Calculated properties

Nb3Au2 (space group I4/mmm), (110) surface, 4.8 Å film
functional: r2SCAN+SOC
computed band gap: 0.00 eV